First-principles data

1. Pt3TeSe5 (space group P3m1): DFT (LDA) density of states within about 0.2 eV of the Fermi energy 0.308 states/eV per atom
2. LuRu3B2 (space group P6/mmm), -3% isotropic strain within the (0001) plane: DFT (LDA) density of states within about 0.2 eV of the Fermi energy 0.596 states/eV per atom
3. ZrWN2 (space group R-3m): DFT-PBEsol density of states within about 0.2 eV of the Fermi energy 0.454 states/eV per atom
4. Nb6AlSb (space group Pm-3), +1.5% strain along [111], no Poisson relaxation: DFT-PBEsol density of states within about 0.2 eV of the Fermi energy 1.338 states/eV per atom, elastic strain energy 2.819 meV per atom, uniaxial stress σ (positive in tension) 3.249 GPa